DFT results

ωB97M-V/C-PCM//B3LYP-D4 gives OH⁻-induced splitting of Zr(OH)3-OZr(OH)3 (ZrO2 model cluster) at its Zr–O bond under aqueous conditions (1 further explicit water, etchant at 1 mol/L, hydrolysis) (remark: this method missed its lab check; the change with temperature is unreliable; the metal has fewer neighbors than in many solids, so may react far more easily than its film; the metal may hold too few waters; with so few waters the barrier may be far off; ωB97M-V's barriers on metals are below measured ones; forms with a further bridge, which can be much lower, were left out) a log10 of the Eyring rate per bond in s⁻¹ (80 °C, 1 mol/L of etchant) of 1.9.

PBE0-D3(BJ)/SMD//B3LYP-D4 gives the aqueous cleavage of the Sn-O bond of Sn(OH)3-OSi(OH)3 (a cluster model of a silicate of Sn) by HF with H3O⁺ (3 further explicit waters, etchant at 1 mol/L, its parts already together, a path on which the metal first binds the new group) (remark: this method missed its lab check; the change with temperature is unreliable; the metal has fewer neighbors than in many solids, so may react far more easily than its film; the metal may hold too few waters; ωB97M-V's barriers on metals are below measured ones; forms with a further bridge, which can be much lower, were left out) a log10 of the Eyring rate per bond in s⁻¹ (80 °C, 1 mol/L of preassociated etchant) of 2.5.

r2SCAN-D4/SMD//B3LYP-D4 predicts that neutral Si–O bond hydrolysis in Si(OH)2F–OSiH3 (SiO2 cluster model) in water (1 further explicit water, in pure water, associative path) (remark: this method missed its lab check; the change with temperature is unreliable) has a log10 of the Eyring rate per bond in s⁻¹ (80 °C, in pure water) of 1.2 and a log10 of the Eyring rate per bond in s⁻¹ (160 °C, in pure water) of 1.7.

PBE0-D3(BJ)/SMD//B3LYP-D4 predicts that the aqueous cleavage of the Si-C bond of SiF3-CH=CH2 (a cluster model of a low-k film, as made or after a plasma) by HF (3 further explicit waters, etchant at 1 mol/L, associative path) (remark: this method missed its lab check; the change with temperature is unreliable) has a log10 of the Eyring rate per bond in s⁻¹ (80 °C, 1 mol/L of etchant) of -3.8.